## α-cristobalite SiO₂(101) slab bearing 4.9 single silanols (≡Si-OH) per square nanometer of surface, band of the C-C stretch of CH bonded to two C and Mg (the lower in wavenumber of 2 such; one mode per cell) at the reacting site after the step O-SiMe3* + MgCp2 → O-Mg(C5H5)* + Si(C5H5)Me3 (earlier: SiMe3(NMe2) binds at O-H and loses NMe2 as HNMe2), in-plane cell area of 1.6 nm²
rev-vdW-DF2 results
remark: the product may have lower forms
mean length of the stretching bonds: 1.424 Å